Simulation summary

Within HSE06 band edges on the r²SCAN+rVV10 line-up, a shorted capacitor of wurtzite Al0.67Sc0.33N (0001) on Pt(111) and under Zr-ended ZrN(111) (8 cation planes thick, ordered alloy with zigzag chains of the rarer cation, fcc Pt and rock-salt ZrN strained to fit the film, abrupt single-domain model, polarized away from the top interface) (remark: this method missed its lab check) is found to have an electron barrier (interface that the polarization points away from) of 1.33 eV, an electron barrier (interface that the polarization points toward) of 2.59 eV, a hole barrier (interface that the polarization points away from) of 2.97 eV and a hole barrier (interface that the polarization points toward) of 1.71 eV.